Computed values

scalar-relativistic r2SCAN run on isolated neutral Cr–Hf atom pair, head-on approach along the lowest potential curve found, at the stated c.m. energy (remark: not checked against measurements) finished: closest-approach distance at 300 eV = 0.831 angstrom, closest-approach distance at 1000 eV = 0.623 angstrom, closest-approach distance at 3000 eV = 0.4497 angstrom
rev-vdW-DF2 run on otherwise H-terminated Si(110), band of the Si-H stretch of SiH bonded to three Si (2 modes per cell) at the reacting site before the step SiH2Cl2(g) → SiHCl2* + H* (at two bonded surface atoms (bare Si and bare Si)), 1.3 nm² supercell finished: d_avg of the bonds involved in the stretching mode = 1.509 angstrom
r2SCAN+rVV10//rev-vdW-DF2 run on loss of one H atom from adsorbed N(CH3)2 to the surface, forming CH3NCH2* and H*, on Si-terminated NiSi2(111) (remark: not checked against measurements) finished: ΔE_rxn (species adsorbed separately) = 0.58 eV
transition-state theory on ωB97M-V//r2SCAN+rVV10 run on clean (101) facet of anatase TiO2, reaction HfCl3* → HfCl2* + Cl* (further dissociation; following HfCl4 → HfCl3* + Cl*; the grafted Hf is bonded to three O of the surface), surface cell area 1.16 nm² (remark: not checked against measurements) finished: log k (base 10, s⁻¹), 100 °C = 10.8, log k (base 10, s⁻¹), 200 °C = 11.1, log k (base 10, s⁻¹), 300 °C = 11.3, log k (base 10, s⁻¹), 400 °C = 11.4
DFT-r2SCAN run on amorphous multicomponent oxide with In, Ga and Zn cations in a mole ratio of 4:2:3, O atom (neighbours Ga at 1.90 Å (which has 3 O), In at 2.07 Å (5 O), In at 2.33 Å (6 O), In at 2.40 Å (5 O); 2.42 Å from the defect) at an O vacancy (charge 0; the missing O was bonded to 2 In and 1 Ga; nearest metals Ga at 1.6 Å, In at 1.8 Å, In at 1.9 Å, In at 3.1 Å and Ga at 3.3 Å) (remark: not checked against measurements; a learned potential made the glass; with the core hole its sign may differ) finished: initial-state contribution to the O 1s binding energy shift from the average over O atoms in the defect-free film = 0.46 eV, ΔE_B(O 1s, initial state) with respect to the same site in the defect-free cell = 0.20 eV
B2GP-PLYP-D3(BJ)//ωB97X-D3(BJ) run on gas-phase dissociation MoO2Cl(NEtMe) → MoO2(NEtMe) + Cl (remark: not checked against measurements) finished: ΔE_diss(0 K) = 4.51 eV
harmonic transition-state theory on r2SCAN+rVV10//rev-vdW-DF2 run on dissociation of adsorbed CH3OH into adsorbed CH2OH and H on Mo(110) with 2.3 preadsorbed Cp ligands per nm², 1.75 nm² surface supercell (remark: the same calculation in rev-vdW-DF2 missed its lab check on clean surfaces' barriers; any barrier to entering the layer is left out) finished: log10 of the probability of reaction per impinging gas molecule at 300 °C, provided the layer does not block it = -2.5
transition-state theory on r2SCAN+rVV10 run on Cu2O(100) model of the Cu native oxide, with 5.6 bridging OH sites per nm², reaction Mo(C6H6)2 → C12H11Mo* + H* (by C-H scission), 10 Pa gas pressure, 1.43 nm² cell (remark: this method missed its lab check on sticking probabilities; a lower path may exist) finished: E_a(from adsorbed state, 250 °C) in the Arrhenius rate law = 1.51 eV, log10 of the pre-exponential factor for the reaction from the adsorbed state in s⁻¹ at 250 °C = 13.1, log10 of the surface reaction rate constant relative to the adsorbed state, k in s⁻¹, T = 250 °C = -1.4, decadic logarithm of the reverse reaction rate constant, k in s⁻¹, at 250 °C = -2.8